First-principles data

1. rhombohedral CdHgS$_{2}$ (10$\bar{1}$0) surface (R$\bar{3}$m), 7.1 Å thin film: r²SCAN+D3(BJ) ionization potential 5.16 eV
2. orthorhombic Ga$_{3}$AlP$_{2}$As$_{2}$ (Fmm2): DD-r²SCANH calculated max. energy gap near E$_{F}$ 2.036 eV, calculated highest occupied to lowest unoccupied eigenvalue gap 2.036 eV
3. trigonal HfSTe (P$\bar{3}$m1), Bi$_{Te}$ center, 1/8 substitution: r²SCAN-L near-Fermi-level density of states (DOS, window half-width ≈ 0.4 eV) 0.304 states/eV per atom
4. tetragonal Mn$_{6}$ZnGeN$_{2}$ (P4/mmm), N$_{Zn}^{0}$ center, 40-atom supercell: HSEsol M$_{tot}$ per cell 92.91 μ_B, maximum site-projected spin moment 3.814 μ_B
5. cubic MnPd$_{7}$ (Fm$\bar{3}$m): DFT (r2SCAN) (remark: not the ground state) near-Fermi-level density of states (DOS, window half-width ≈ 0.4 eV) 0.928 states/eV per atom, spin polarisation in the vicinity of the Fermi level -32.26 %, maximum site-projected spin moment 4.372 μ_B
6. orthorhombic TaPt$_{2}$Ni (100) surface (Pmmn), 8.8 Å thin film: r²SCAN+rVV10 surface energy 2.59 J/m^2
7. La$_{3}$RuIn, (10$\bar{1}$0)-oriented film, around 13 Å in thickness, indices relative to the ordered structure's axes, outermost La exchanged for Lu: BLYP near-Fermi-level density of states (DOS, window half-width ≈ 0.2 eV) 0.850 states/eV per atom
8. hexagonal Zr$_{3}$NiCu$_{2}$Al$_{3}$ (P$\bar{6}$2m): EAM (force field) bulk elastic modulus 119 GPa
9. Y5PdTe4, (110) film, about 13 Å thick (on the ordered crystal's own axes): DFT (r2SCAN) work function 3.37 eV
10. Zr2TiSe6, sheet: DFT (r2SCAN) cell parameter a 6.472 Å, height difference Δz between the highest and lowest atoms 3.085 Å
11. RbCaCl3 (P4/mbm), (100) surface, 7.4 Å film: DFT (r2SCAN) ionization potential 7.30 eV
12. monoclinic CaAlSiN$_{3}$ (100) surface (P2$_{1}$), 4.9 Å thin film: hybrid DFT (HSE06) calculated direct band gap 2.870 eV; vs expt.: bulk CaAlSiN3 (Cmc21): optical gap 5.3 eV (powder, absorption edge, approximate, diffuse reflection)
13. orthorhombic Y$_{2}$PtSi (Amm2), Vac$_{Pt}^{0}$ center, 24-atom simulation cell, with respect to the elemental phases: r²SCAN+SOC energy of formation 2.78 eV
14. NiAs-type ScTe, Mo$_{Sc}$ center, 1/24 substitution: r²SCAN+SOC near-Fermi-level density of states (DOS, window half-width ≈ 0.4 eV) 0.751 states/eV per atom
15. Nb3Ru (Cmcm), (001) surface, 6.8 Å film: MS-B86bl (remark: doubtful: it includes the strain energy of another functional's geometry) surface energy 2.57 J/m^2
16. rhombohedral InBiSe$_{2}$ (10$\bar{1}$0) surface (R$\bar{3}$m), 11.0 Å thin film: optB86b-vdW ionization potential 4.57 eV